Calculated properties

Crystal & Symmetry & Functional & Lowest optical phonon frequency at Γ (imaginary shown as negative) [cm⁻¹] \\
\hline
Rb3TeH & Pm-3m & GGA-PBEsol & 40.76 \\